Relaxed structures from a DFT study of Si on Ga's site at the Ga core of the perfect 60° dislocation in GaAs (F-43m)

They can include metastable forms and reference structures, such as a clean host or a free molecule. Learned potentials proposed many of the starting structures, and made any amorphous part.

The defect in the dipole's cell (As288Ga287Si, net moment 1 μB), relaxed in r2SCAN:
576
Lattice="18.9511 -19.7375 -0.8986 22.6495 19.7375 0.508 0 0 16.0337" pbc="T T T"
As 24.815 -0.429 -0.229
As 23.018 -3.707 0.01
Ga 18.336 -2.883 -0.002
Ga 25.323 -2.866 0.011
Ga 23.183 -6.17 0.14
As 16.099 -3.759 0.086
As 20.646 -16.858 0.209
Ga 23.027 -16.025 0.207
As 23.191 -13.558 0.236
As 25.608 -10.275 0.23
Ga 20.931 -9.45 0.222
As 20.876 -6.99 0.162
As 27.959 -6.919 0.205
Ga 16.265 -6.2 0.224
As 30.344 -3.435 0.179
Ga 16.137 -16.031 0.266
As 16.282 -13.578 0.327
Ga 25.556 -12.766 0.252
Ga 18.587 -12.737 0.266
As 18.626 -10.283 0.267
Ga 27.954 -9.438 0.271
Ga 30.301 -5.99 0.274
Ga 14.063 -9.493 0.387
As 14.007 -7.069 0.391
Ga 11.646 -3.02 0.417
As 11.139 -0.646 0.386
As 11.77 -10.307 0.513
Ga 32.883 -2.753 0.483
Ga 9.475 -6.37 0.623
As 7.163 -7.051 0.728
As 9.472 -3.988 0.746
As 40.439 -0.437 0.659
As 33.55 -0.336 0.713
Ga 35.948 0.427 0.672
As 36.479 2.858 0.836
Ga 5.171 -2.857 0.878
Ga 1.207 0.443 1.046
Si 32.113 3.961 1.027
Ga 34.461 7.024 0.961
As 5.712 -0.441 1.074
Ga 8.137 0.33 1.068
As 8.823 2.742 1.139
As 32.126 6.301 1.068
As 29.927 3.15 1.168
Ga 29.809 10.281 1.169
Ga 11.359 3.45 1.267
As 11.316 6.002 1.251
Ga 13.651 6.923 1.329
Ga 27.544 7.095 1.258
As 13.657 9.444 1.276
As 27.515 9.509 1.268
Ga 16.001 10.271 1.349
Ga 25.329 13.594 1.344
Ga 25.448 3.745 1.416
As 18.404 6.152 1.409
As 25.307 6.19 1.358
Ga 20.709 6.983 1.406
As 20.667 9.444 1.378
Ga 22.97 10.284 1.355
As 23.026 12.74 1.382
As 16.064 12.759 1.352
Ga 18.424 13.555 1.396
As 25.503 16.044 1.421
As 14.446 -0.545 1.546
As 16.254 2.834 1.464
As 23.213 2.861 1.508
Ga 18.556 3.686 1.493
As 18.627 16.018 1.454
Ga 21 16.864 1.465
As 21.361 -0.441 1.75
Ga 16.675 0.385 1.669
Ga 23.615 0.421 1.734
As 28.276 -0.34 1.764
As 19.521 -3.716 2.024
Ga 21.797 -2.881 1.985
Ga 30.299 0.874 1.977
As 26.611 -3.646 2.059
Ga 14.934 -2.93 2.072
Ga 28.96 -2.758 2.111
Ga 19.54 -16.02 2.223
Ga 22.044 -12.732 2.241
As 22.096 -10.266 2.228
Ga 24.427 -9.45 2.224
As 17.422 -7.013 2.228
As 24.393 -6.973 2.16
Ga 19.701 -6.17 2.158
Ga 26.72 -6.129 2.185
As 17.203 -16.882 2.259
As 19.713 -13.562 2.263
Ga 15.193 -12.724 2.346
As 29.119 -10.318 2.294
Ga 17.486 -9.457 2.275
As 31.477 -6.887 2.308
As 15.2 -10.293 2.376
Ga 12.872 -6.267 2.413
As 12.751 -3.855 2.4
Ga 10.641 -9.523 2.544
Ga 33.854 -6.124 2.452
As 34.02 -3.64 2.499
As 10.614 -7.126 2.599
Ga 36.457 -2.867 2.564
As 36.994 -0.438 2.674
Ga 39.368 0.419 2.672
Ga 32.571 0.699 2.728
Ga 6.073 -6.208 2.757
Ga 8.462 -3.095 2.793
Ga 35.47 3.801 2.839
As 6.16 -3.777 2.857
As 33.148 3.097 2.937
As 2.276 -0.413 3.046
As 35.547 6.216 2.951
As 9.05 -0.729 3.095
Ga 4.653 0.436 3.077
As 5.206 2.864 3.108
Ga 7.654 3.62 3.138
Ga 30.976 7.103 3.118
As 30.97 9.505 3.14
Ga 28.766 3.935 3.216
As 7.761 6.112 3.162
As 28.695 6.335 3.249
Ga 10.14 6.891 3.235
As 12.669 2.704 3.31
Ga 12.488 10.32 3.26
Ga 26.386 10.316 3.289
As 26.423 12.749 3.333
Ga 13.148 0.234 3.429
As 26.612 2.913 3.416
Ga 14.989 3.636 3.425
As 14.878 6.122 3.357
As 21.88 6.161 3.416
Ga 17.206 6.966 3.4
Ga 24.156 7.01 3.368
As 17.179 9.444 3.363
As 24.109 9.459 3.352
Ga 19.507 10.264 3.382
As 19.572 12.729 3.398
Ga 21.899 13.566 3.396
Ga 24.434 16.893 3.441
As 19.768 2.858 3.523
Ga 22.041 3.705 3.497
As 22.099 16.024 3.46
As 17.898 -0.446 3.72
Ga 20.158 0.411 3.714
Ga 27.047 0.491 3.723
As 24.819 -0.428 3.779
As 23.018 -3.707 4.018
Ga 18.338 -2.879 4.006
Ga 25.323 -2.866 4.019
Ga 23.183 -6.17 4.148
As 16.102 -3.753 4.095
As 20.645 -16.858 4.219
Ga 23.026 -16.025 4.216
As 23.191 -13.558 4.245
As 25.608 -10.274 4.239
Ga 20.93 -9.451 4.23
As 20.876 -6.991 4.17
As 27.959 -6.918 4.213
Ga 16.27 -6.193 4.232
As 30.342 -3.43 4.188
Ga 16.109 -16.033 4.268
As 16.277 -13.58 4.336
Ga 25.556 -12.765 4.261
Ga 18.583 -12.739 4.274
As 18.624 -10.284 4.275
Ga 27.954 -9.437 4.278
Ga 30.301 -5.987 4.281
Ga 14.073 -9.477 4.397
As 14.013 -7.057 4.4
Ga 11.647 -3.021 4.425
As 11.14 -0.646 4.393
As 11.788 -10.286 4.524
Ga 32.877 -2.727 4.488
Ga 9.476 -6.371 4.631
As 7.165 -7.056 4.733
As 40.436 -0.436 4.67
As 33.519 -0.297 4.715
Ga 35.927 0.438 4.681
As 9.472 -3.989 4.754
As 36.438 2.868 4.834
Ga 5.171 -2.857 4.887
Ga 32.111 3.982 5.031
Ga 34.448 7.049 4.978
As 5.712 -0.441 5.083
Ga 8.137 0.33 5.077
Ga 1.204 0.443 5.056
As 8.823 2.742 5.148
As 32.134 6.365 5.084
As 29.889 3.116 5.186
Ga 29.815 10.273 5.175
Ga 11.359 3.45 5.276
As 11.316 6.002 5.26
Ga 13.652 6.923 5.337
Ga 27.547 7.093 5.278
As 13.657 9.445 5.285
As 27.518 9.507 5.277
Ga 25.456 3.742 5.422
As 18.405 6.152 5.418
As 25.308 6.188 5.368
Ga 20.709 6.983 5.416
As 20.668 9.445 5.387
Ga 16.001 10.272 5.358
Ga 22.971 10.284 5.365
As 23.027 12.74 5.391
As 16.064 12.76 5.362
Ga 18.424 13.557 5.405
Ga 25.329 13.594 5.354
As 25.503 16.044 5.431
As 16.254 2.834 5.473
As 23.218 2.862 5.513
Ga 18.556 3.687 5.502
As 18.625 16.021 5.464
Ga 20.998 16.865 5.474
As 14.446 -0.544 5.554
Ga 16.675 0.386 5.677
Ga 23.618 0.421 5.742
As 21.363 -0.44 5.758
As 28.269 -0.36 5.777
As 19.522 -3.716 6.032
Ga 21.797 -2.88 5.993
Ga 30.278 0.878 6.021
As 26.605 -3.656 6.068
Ga 14.934 -2.928 6.081
Ga 28.952 -2.768 6.122
Ga 19.528 -16.021 6.228
Ga 22.041 -12.734 6.249
As 22.093 -10.268 6.236
Ga 24.425 -9.453 6.233
As 17.423 -7.012 6.236
As 24.39 -6.977 6.168
Ga 19.701 -6.17 6.167
Ga 26.716 -6.135 6.193
As 17.187 -16.88 6.262
As 19.709 -13.563 6.271
As 29.119 -10.317 6.302
Ga 17.486 -9.457 6.285
As 31.476 -6.884 6.316
Ga 15.183 -12.727 6.356
As 15.201 -10.294 6.385
Ga 12.873 -6.263 6.422
As 12.752 -3.851 6.409
Ga 33.852 -6.114 6.457
As 34.015 -3.626 6.504
Ga 10.64 -9.518 6.552
As 10.616 -7.121 6.608
Ga 36.453 -2.86 6.572
As 36.98 -0.429 6.681
Ga 39.357 0.422 6.68
Ga 6.075 -6.21 6.763
Ga 8.463 -3.096 6.801
Ga 32.563 0.719 6.769
As 6.161 -3.779 6.863
Ga 35.456 3.787 6.872
As 33.167 3.077 6.985
As 35.541 6.209 6.956
As 9.052 -0.729 7.102
As 2.275 -0.413 7.055
Ga 4.653 0.435 7.086
As 5.204 2.863 7.117
Ga 7.654 3.62 7.147
Ga 30.986 7.12 7.114
Ga 28.758 3.916 7.207
As 7.761 6.112 7.171
Ga 10.14 6.891 7.243
As 30.966 9.519 7.16
As 12.67 2.705 7.318
As 28.709 6.323 7.256
Ga 12.488 10.322 7.267
Ga 26.389 10.315 7.298
As 26.424 12.748 7.341
Ga 13.147 0.235 7.437
As 26.599 2.912 7.435
Ga 14.991 3.636 7.434
As 14.879 6.122 7.365
As 21.881 6.16 7.425
Ga 17.206 6.967 7.409
Ga 24.157 7.008 7.377
As 17.179 9.445 7.371
As 24.112 9.458 7.36
Ga 19.507 10.265 7.391
As 19.571 12.731 7.407
Ga 21.9 13.567 7.405
Ga 24.433 16.893 7.45
As 19.77 2.858 7.53
Ga 22.044 3.704 7.503
As 22.098 16.025 7.469
As 17.899 -0.446 7.729
Ga 20.158 0.41 7.722
Ga 27.045 0.492 7.731
As 24.82 -0.431 7.788
As 23.017 -3.709 8.027
Ga 18.338 -2.879 8.014
Ga 25.322 -2.869 8.028
As 16.102 -3.753 8.103
As 20.635 -16.857 8.226
Ga 23.02 -16.025 8.224
As 25.607 -10.276 8.247
Ga 20.93 -9.452 8.239
As 20.875 -6.991 8.179
As 27.958 -6.92 8.222
Ga 16.27 -6.193 8.24
Ga 23.182 -6.172 8.157
As 30.339 -3.434 8.198
Ga 16.117 -16.034 8.286
As 16.276 -13.58 8.344
As 23.189 -13.559 8.253
Ga 25.554 -12.766 8.269
Ga 18.581 -12.739 8.283
As 18.625 -10.284 8.283
Ga 27.953 -9.439 8.287
Ga 30.3 -5.989 8.29
Ga 14.071 -9.478 8.404
As 14.014 -7.057 8.407
Ga 11.646 -3.018 8.434
As 11.14 -0.644 8.403
As 11.787 -10.288 8.53
Ga 32.876 -2.733 8.505
Ga 9.476 -6.368 8.64
As 7.163 -7.049 8.746
As 40.431 -0.433 8.677
As 33.51 -0.312 8.737
Ga 35.917 0.44 8.697
As 9.473 -3.987 8.763
Ga 5.174 -2.861 8.895
As 36.456 2.866 8.856
Ga 32.128 3.965 9.036
Ga 34.443 7.045 8.98
As 5.714 -0.444 9.09
Ga 8.139 0.329 9.085
Ga 1.2 0.444 9.063
As 32.132 6.355 9.085
As 8.824 2.742 9.155
As 29.895 3.112 9.188
Ga 29.811 10.283 9.188
Ga 11.359 3.45 9.284
As 11.316 6.002 9.268
Ga 13.652 6.924 9.345
Ga 27.554 7.086 9.275
As 13.657 9.446 9.292
As 27.519 9.503 9.285
Ga 25.446 3.741 9.434
As 18.405 6.152 9.426
As 25.311 6.188 9.376
Ga 20.71 6.983 9.424
As 20.669 9.444 9.395
Ga 16 10.276 9.365
Ga 22.972 10.283 9.372
As 23.028 12.739 9.399
As 16.061 12.767 9.368
Ga 18.422 13.56 9.413
Ga 25.33 13.594 9.361
As 25.504 16.044 9.438
As 16.256 2.835 9.482
As 23.212 2.86 9.525
Ga 18.56 3.686 9.511
As 18.622 16.025 9.471
Ga 20.996 16.868 9.482
As 14.446 -0.543 9.563
Ga 16.675 0.386 9.685
Ga 23.617 0.419 9.749
As 21.362 -0.441 9.766
As 28.272 -0.36 9.787
As 19.521 -3.716 10.041
Ga 21.797 -2.882 10.001
As 26.605 -3.657 10.076
Ga 14.935 -2.928 10.089
Ga 28.951 -2.769 10.132
Ga 30.274 0.886 10.061
Ga 19.528 -16.021 10.242
As 22.093 -10.269 10.245
Ga 24.424 -9.454 10.241
As 17.422 -7.013 10.244
As 24.389 -6.978 10.177
Ga 19.701 -6.17 10.175
Ga 26.716 -6.136 10.202
As 17.186 -16.88 10.282
As 19.709 -13.564 10.279
Ga 22.041 -12.734 10.258
As 29.119 -10.318 10.31
Ga 17.486 -9.458 10.293
As 31.476 -6.885 10.325
Ga 15.183 -12.727 10.362
As 15.201 -10.294 10.392
Ga 12.873 -6.263 10.429
As 12.752 -3.852 10.417
Ga 33.852 -6.117 10.469
As 34.015 -3.63 10.519
Ga 10.64 -9.519 10.556
As 10.616 -7.122 10.616
Ga 36.452 -2.86 10.583
As 36.978 -0.429 10.692
Ga 39.356 0.422 10.69
Ga 6.076 -6.212 10.778
Ga 8.462 -3.096 10.811
Ga 32.565 0.717 10.792
As 6.161 -3.78 10.875
Ga 35.454 3.787 10.883
As 33.165 3.078 11.019
As 35.541 6.209 10.96
As 9.051 -0.73 11.112
As 2.277 -0.413 11.06
Ga 4.654 0.435 11.091
As 5.204 2.863 11.122
Ga 30.988 7.118 11.105
Ga 7.654 3.62 11.153
Ga 28.76 3.911 11.201
As 7.761 6.111 11.178
As 30.966 9.517 11.168
As 12.67 2.704 11.326
As 28.711 6.319 11.261
Ga 10.14 6.891 11.251
Ga 12.488 10.321 11.276
Ga 26.389 10.315 11.302
As 26.424 12.748 11.349
Ga 13.147 0.234 11.445
As 26.6 2.911 11.444
Ga 14.99 3.636 11.442
As 14.879 6.122 11.373
As 21.881 6.16 11.433
Ga 17.205 6.967 11.416
Ga 24.158 7.008 11.383
As 17.179 9.445 11.377
As 24.112 9.457 11.369
Ga 19.507 10.265 11.398
As 19.572 12.73 11.413
Ga 21.9 13.566 11.411
As 19.772 2.858 11.542
Ga 22.047 3.704 11.517
As 22.099 16.024 11.474
Ga 24.434 16.893 11.457
As 17.898 -0.446 11.737
Ga 20.158 0.41 11.73
Ga 27.042 0.49 11.738
As 24.818 -0.432 11.796
As 23.016 -3.709 12.035
Ga 18.338 -2.879 12.023
Ga 25.321 -2.87 12.036
As 16.102 -3.754 12.111
As 20.646 -16.859 12.233
Ga 23.027 -16.025 12.231
Ga 20.929 -9.452 12.247
As 20.875 -6.992 12.188
As 27.958 -6.92 12.231
Ga 16.27 -6.193 12.248
Ga 23.182 -6.172 12.165
As 30.341 -3.435 12.206
Ga 16.107 -16.033 12.304
As 23.191 -13.559 12.26
Ga 25.555 -12.766 12.277
Ga 18.583 -12.739 12.291
As 18.624 -10.284 12.292
As 25.608 -10.276 12.255
Ga 27.954 -9.439 12.296
Ga 30.3 -5.99 12.299
As 16.277 -13.58 12.352
Ga 14.073 -9.478 12.41
As 14.013 -7.058 12.416
Ga 11.646 -3.02 12.443
As 11.14 -0.646 12.412
As 11.787 -10.287 12.536
Ga 32.876 -2.73 12.519
Ga 9.475 -6.371 12.648
As 40.439 -0.436 12.681
Ga 35.92 0.438 12.71
As 7.165 -7.059 12.758
As 9.472 -3.989 12.772
As 33.513 -0.301 12.764
Ga 5.171 -2.857 12.903
As 36.436 2.868 12.879
Ga 32.109 3.976 13.047
Ga 34.447 7.047 12.981
As 5.712 -0.441 13.098
Ga 8.137 0.33 13.093
Ga 1.206 0.443 13.069
As 32.133 6.361 13.086
As 8.823 2.742 13.163
As 29.888 3.106 13.196
Ga 29.817 10.27 13.2
Ga 11.359 3.45 13.292
As 11.316 6.002 13.276
Ga 27.549 7.092 13.272
As 13.657 9.445 13.301
As 27.518 9.506 13.292
Ga 25.462 3.741 13.449
As 18.404 6.152 13.434
As 25.311 6.187 13.385
Ga 13.651 6.923 13.354
Ga 20.709 6.983 13.431
As 20.668 9.444 13.403
Ga 16.001 10.271 13.373
Ga 22.97 10.284 13.379
As 23.026 12.74 13.407
As 16.064 12.759 13.375
Ga 18.424 13.556 13.42
Ga 25.329 13.594 13.369
As 25.503 16.045 13.446
As 16.254 2.834 13.489
As 23.223 2.862 13.539
Ga 18.556 3.686 13.519
As 18.626 16.02 13.477
Ga 20.999 16.865 13.489
As 14.446 -0.545 13.571
Ga 16.675 0.385 13.694
As 21.361 -0.44 13.775
As 28.267 -0.366 13.794
Ga 23.616 0.42 13.757
As 19.521 -3.716 14.049
Ga 21.797 -2.881 14.01
As 26.604 -3.657 14.085
Ga 14.934 -2.93 14.098
Ga 28.951 -2.773 14.139
Ga 30.262 0.879 14.072
Ga 19.541 -16.021 14.245
Ga 24.425 -9.453 14.25
As 24.389 -6.978 14.186
Ga 19.701 -6.17 14.184
Ga 26.716 -6.137 14.21
As 17.205 -16.883 14.281
As 19.713 -13.563 14.287
Ga 22.043 -12.733 14.266
As 22.094 -10.268 14.254
As 29.119 -10.318 14.319
Ga 17.486 -9.457 14.302
As 17.422 -7.013 14.253
As 31.477 -6.887 14.333
Ga 15.193 -12.725 14.371
As 15.2 -10.293 14.401
Ga 12.872 -6.266 14.438
As 12.751 -3.855 14.426
Ga 33.854 -6.125 14.475
As 34.023 -3.643 14.52
Ga 10.641 -9.521 14.563
As 10.614 -7.125 14.626
Ga 36.459 -2.868 14.588
As 36.999 -0.439 14.691
Ga 39.371 0.419 14.695
Ga 6.074 -6.208 14.782
Ga 8.462 -3.096 14.818
Ga 32.536 0.701 14.826
As 6.16 -3.777 14.882
Ga 35.459 3.802 14.916
As 35.546 6.217 14.964
As 9.051 -0.729 15.12
As 2.276 -0.413 15.069
Ga 4.654 0.436 15.101
As 5.206 2.864 15.132
As 33.134 3.101 15.073
Ga 30.981 7.099 15.103
Ga 7.654 3.62 15.163
Ga 28.772 3.939 15.195
As 7.761 6.112 15.187
As 30.973 9.501 15.188
As 12.669 2.704 15.335
As 28.698 6.337 15.268
Ga 10.14 6.891 15.26
Ga 12.488 10.32 15.284
Ga 26.386 10.315 15.31
As 14.878 6.122 15.382
As 21.88 6.16 15.441
Ga 17.205 6.966 15.425
Ga 24.156 7.01 15.39
As 17.179 9.443 15.387
As 24.109 9.459 15.376
Ga 19.507 10.264 15.407
As 19.571 12.729 15.422
As 26.423 12.748 15.357
Ga 21.899 13.566 15.42
Ga 13.147 0.234 15.454
As 19.767 2.857 15.548
As 26.623 2.915 15.465
Ga 14.989 3.636 15.45
Ga 22.041 3.703 15.522
As 22.099 16.024 15.484
Ga 24.434 16.893 15.466
As 17.897 -0.448 15.745
Ga 20.157 0.409 15.738
Ga 27.041 0.488 15.744
